Calculated properties

- orthorhombic CoTe2, (010) facet: DFT (r2SCAN) work function 4.66 eV
- tetragonal CaLa2O2 (I4/mmm): DFT-PBEsol (remark: the magnetic order is undecided) magnetic moment 0.00 Bohr magnetons per atom
- monoclinic AgIn23Sb8S48 (Pm): HSEsol atomic volume 23.4 Å3/atom
- cubic Pd3B2 (Ia-3), (211) facet: DFT (r2SCAN) surface energy γ 1.28 J m-2